Compound	Symmetry	Case	Theory	Remark	Result
N2O adsorbed on bare GaAs(110)	-	coverage 0.74 per nm², intact	HSE06-D3//r2SCAN+rVV10	the same calculation in r2SCAN+rVV10 missed its lab check; at best metastable, as a reacted form is lower in r2SCAN+rVV10	adsorption energy (negative if bound) -0.33 eV
RhAl	Pm-3m, cubic	vacancy-mediated migration of Pt, occupying the Al lattice site, associated with a missing Al atom	optB86b-vdW on r2SCAN geometries	not checked against measurements	solute–vacancy binding energy (positive = attractive) -0.13 eV